Simulation summary

Formula; Symmetry; Theory; Remark; Formation energy from the elements [eV per atom]
tetragonal LaPdGeP; No. 129; HSE; doubtful: it includes the strain energy of another functional's geometry; -1.11